DFT results

Task: estimate the HSE06 on r2SCAN+rVV10 geometries result for cation-codoped polar orthorhombic ZrO2 containing Lu (3.12% of cation sites) and Nb (3.12% of cation sites) (stress-free cell, one SQS of composition Zr30LuNbO64, uniform +P to -P reversal, polar ↔ spacer layers) (remark: not checked against measurements; the band's highest image may be no saddle; may be too low, as this method's own top may lie elsewhere; another path to the same state is lower).
Answer: polarization reversal barrier 36.6 meV per formula unit

Q: What does DFT-r2SCAN give for wurtzite AlN doped with 41.7% Sc on the cation sites ((0001) film, -3% biaxial strain, one Al28Sc20N48 SQS, lowest-barrier unconstrained switching path found, 48 f.u.) (remark: not checked against measurements)?
A: The polarization reversal barrier is 62.3 meV per formula unit.

Task: estimate the HSE06 on r2SCAN+rVV10 geometries result for polar orthorhombic (Pca21) HfO2 with Sb on 18.8% of the cation sites and compensating vacancies on 4.69% of the O sites (stress-free, one quasi-random Hf26Sb6O61 cell, lowest unconstrained path found for polarization reversal in 32 formula units) (remark: not checked against measurements).
Answer: polarization reversal barrier 42.8 meV per formula unit

Q: What does DFT (LDA) give for HfO2 in space group Pca2₁ (No. 29) ((001) film, +1% biaxial strain, homogeneous switching with exchange of the polar and spacer layers) (remark: not checked against measurements)?
A: The polarization reversal barrier is 84.5 meV per formula unit and the spontaneous polarization Ps (half the switched charge along c) is 53.9 μC cm⁻².

Task: estimate the DFT-r2SCAN result for wurtzite Al0.75Sc0.25N doped with 8.33% B on the cation sites ((0001) film, +2% biaxial strain, Al32Sc12B4N48 SQS cell, homogeneous polarization switching via the h-BN-like structure) (remark: not checked against measurements).
Answer: polarization reversal barrier 152.3 meV per formula unit and energy offset of the reversed-polarization state from the starting state, without dopant migration 9.9 meV per formula unit

Q: What does HSE06 on r2SCAN+rVV10 geometries give for Ge-doped polar orthorhombic ZrO2 (Pca2₁) with Ge on 9.38% of cation sites (fully relaxed, one Zr29Ge3O64 SQS, lowest unconstrained polarization switching pathway found for 32 f.u.) (remark: not checked against measurements; the polar phase is strongly distorted; the path passes a structure below both polar states)?
A: The polarization reversal barrier is 0.7 meV per formula unit.

Task: estimate the DFT-PBEsol result for wurtzite ZnO doped with 25% Ca on the cation sites (fully relaxed, one Zn36Ca12O48 SQS, lowest unconstrained polarization switching pathway found for 48 f.u.) (remark: not checked against measurements).
Answer: polarization reversal barrier 41.7 meV per formula unit

Q: What does r2SCAN+rVV10 give for vacancy-compensated Yb-doped Pca2₁ Hf0.5Zr0.5O2, Yb on 6.25% of cation sites and vacancies on 1.56% of O sites (zero stress, single Hf15Zr15Yb2O63 SQS, homogeneous polarization switching via the tetragonal phase) (remark: not checked against measurements)?
A: The polarization reversal barrier is 45.2 meV per formula unit, the energy offset of the reversed-polarization state from the starting state, without dopant migration is 12.0 meV per formula unit and the spontaneous polarization Ps (half the switched charge along c) is 49.4 μC cm⁻².

Task: estimate the DFT-r2SCAN result for polar o-phase ZrO2 with Ge on 6.25% of cation sites, the dopants occupying neighbouring cation planes one after another, perpendicular to the Pca2_1 c axis (unclamped Zr30Ge2O64 supercell, homogeneous polarization inversion via centrosymmetric Pbcm, O shifting across the cation planes) (remark: not checked against measurements).
Answer: polarization reversal barrier 163.9 meV per formula unit, energy offset of the reversed-polarization state from the starting state, without dopant migration 0.0 meV per formula unit and spontaneous polarization Ps (half the switched charge along c) 80.1 μC cm⁻²

Q: What does DFT-PBEsol give for polar orthorhombic HfO2 doped with 6.25% Al (cation-site basis) with both compensating (1.56%) and uncompensated (1.56%) vacancies on the O sites (stress-free cell, one SQS of composition Hf30Al2O62, uniform +P to -P reversal, polar ↔ spacer layers) (remark: not checked against measurements)?
A: The polarization reversal barrier is 70.2 meV per formula unit, the energy offset of the reversed-polarization state from the starting state, without dopant migration is 42.5 meV per formula unit and the spontaneous polarization Ps (half the switched charge along c) is 46.8 μC cm⁻².

Task: estimate the HSE06 on r2SCAN+rVV10 geometries result for wurtzite ZnO doped with 66.7% Mg on the cation sites ((0001) film, +1% biaxial strain, one Mg32Zn16O48 SQS, lowest-barrier unconstrained switching path found, 48 f.u.) (remark: not checked against measurements).
Answer: polarization reversal barrier 50.3 meV per formula unit

Task: estimate the DFT-PBEsol result for polar orthorhombic (Pca21) Hf0.5Zr0.5O2 with Al on 6.25% of the cation sites, compensating vacancies on 1.56% of the O sites and uncompensated vacancies on 1.56% of the O sites (stress-free, one quasi-random Hf15Zr15Al2O62 cell, uniform polarization reversal with oxygen crossing the cation planes, through Pbcm) (remark: not checked against measurements).
Answer: polarization reversal barrier 141.9 meV per formula unit, energy offset of the reversed-polarization state from the starting state, without dopant migration 29.2 meV per formula unit and spontaneous polarization Ps (half the switched charge along c) 70.3 μC cm⁻²

Task: estimate the HSE06 on r2SCAN+rVV10 geometries result for ZrO2 in space group Pca2₁ (No. 29) (+1% biaxially strained (001) film, homogeneous polarization reversal, O ions traversing the metal planes, Pbcm path) (remark: not checked against measurements).
Answer: polarization reversal barrier 172.7 meV per formula unit

Q: What does HSE06 on r2SCAN+rVV10 geometries give for polar orthorhombic (Pca21) HfO2 with Zr on 50% of the cation sites, with the dopants filling adjacent cation planes in turn, normal to the polar phase's b axis (stress-free, Hf16Zr16O64 cell, uniform polarization reversal with oxygen crossing the cation planes, through Pbcm) (remark: not checked against measurements)?
A: The polarization reversal barrier is 182.5 meV per formula unit.

Task: estimate the r2SCAN+rVV10 result for Hf0.5Zr0.5O2 in space group Pca2₁ (No. 29) ((001) film, -2% biaxial strain, one Hf16Zr16O64 SQS, lowest-barrier unconstrained switching path found, 32 f.u.) (remark: not checked against measurements; the path passes a structure below both polar states).
Answer: polarization reversal barrier 30.4 meV per formula unit

Task: estimate the r2SCAN+rVV10 result for polar orthorhombic (Pca21) Hf0.5Zr0.5O2 with Ge on 6.25% of the cation sites ((001) film at 0% biaxial strain, one quasi-random Hf15Zr15Ge2O64 cell, uniform polarization reversal with oxygen crossing the cation planes, through Pbcm) (remark: not checked against measurements).
Answer: polarization reversal barrier 164.8 meV per formula unit, energy offset of the reversed-polarization state from the starting state, without dopant migration 0.8 meV per formula unit and spontaneous polarization Ps (half the switched charge along c) 77.1 μC cm⁻²

Q: What does DFT-r2SCAN give for wurtzite Ga0.75Sc0.25N with compensating vacancies on 4.17% of the cation sites and compensating vacancies on 4.17% of the N sites (stress-free, one quasi-random Ga34Sc12N46 cell, lowest unconstrained path found for polarization reversal in 48 formula units) (remark: not checked against measurements)?
A: The polarization reversal barrier is 93.0 meV per formula unit.

Q: What does DFT (LDA) give for Mg/Ta co-substituted wurtzite AlN with cation-site fractions of 25% Mg and 12.5% Ta ((0001) film, -2% biaxial strain, Al30Mg12Ta6N48 SQS cell, homogeneous polarization switching via the h-BN-like structure) (remark: not checked against measurements)?
A: The polarization reversal barrier is 339.4 meV per formula unit, the energy offset of the reversed-polarization state from the starting state, without dopant migration is -0.8 meV per formula unit and the spontaneous polarization Ps (half the switched charge along c) is 133.9 μC cm⁻².

Q: What does HSE06 on r2SCAN+rVV10 geometries give for polar orthorhombic (Pca21) HfO2 with Si on 6.25% of the cation sites ((111) film at +2% biaxial strain, one quasi-random Hf30Si2O64 cell, uniform polarization reversal through the tetragonal structure) (remark: not checked against measurements; the polar phase is strongly distorted; the path passes a structure below both polar states; the tetragonal structure is distorted)?
A: The polarization reversal barrier is 6.7 meV per formula unit.

Q: What does r2SCAN+rVV10 give for orthorhombic Pca2_1 Hf0.5Zr0.5O2 with Gd and Sc on 3.12% and 3.12% of the cation sites and compensating V_O on 1.56% of the O sites (fully relaxed, one Hf15Zr15GdScO63 SQS, lowest unconstrained polarization switching pathway found for 32 f.u.) (remark: not checked against measurements)?
A: The polarization reversal barrier is 38.0 meV per formula unit.

Task: estimate the DFT-r2SCAN result for cation-codoped polar orthorhombic ZrO2 containing Sc (12.5% of cation sites) and Nb (12.5% of cation sites) (fully relaxed, one Zr24Sc4Nb4O64 SQS, lowest unconstrained polarization switching pathway found for 32 f.u.) (remark: not checked against measurements).
Answer: polarization reversal barrier 31.2 meV per formula unit

Task: estimate the DFT-r2SCAN result for polar orthorhombic (Pca21) ZrO2 with Gd on 6.25% of the cation sites and compensating vacancies on 1.56% of the O sites (stress-free, one quasi-random Zr30Gd2O63 cell, uniform polarization reversal through the tetragonal structure) (remark: not checked against measurements).
Answer: polarization reversal barrier 27.2 meV per formula unit, energy offset of the reversed-polarization state from the starting state, without dopant migration 15.0 meV per formula unit and spontaneous polarization Ps (half the switched charge along c) 46.1 μC cm⁻²

Task: estimate the DFT (LDA) result for wurtzite Al0.75Sc0.25N with Ga on 16.7% of the cation sites ((0001) film at 0% biaxial strain, one quasi-random Al28Sc12Ga8N48 cell, uniform polarization reversal through the layered hexagonal structure) (remark: not checked against measurements).
Answer: polarization reversal barrier 295.2 meV per formula unit and energy offset of the reversed-polarization state from the starting state, without dopant migration 4.2 meV per formula unit

Task: estimate the r2SCAN+rVV10 result for wurtzite GaN doped with 33.3% Sc on the cation sites ((0001) film, +2% biaxial strain, Ga32Sc16N48 SQS cell, homogeneous polarization switching via the h-BN-like structure) (remark: not checked against measurements).
Answer: polarization reversal barrier 217.4 meV per formula unit and energy offset of the reversed-polarization state from the starting state, without dopant migration 0.7 meV per formula unit